ωB97M-V//ωB97X-D3(BJ) run on dissociative electron capture by gaseous CHF2CF2CHF2 to form the CHF2CF2⁻ anion and neutral CHF2, parent molecule: 1,1,2,2,3,3-hexafluoropropane (remark: not checked against measurements) finished: thermochemical onset at 0 K = 2.32 eV
ωB97M-V//ωB97X-D3(BJ) run on e + HfF4(pyridine) → HfF4⁻ + pyridine (dissociative attachment, gas phase), py: pyridine (remark: not checked against measurements) finished: thermochemical onset at 0 K = 0.75 eV